Computed values

compound  space group  theory  CBM effective mass [mₑ]
PbMgNiF6  P-31c  r2SCAN+U  9.50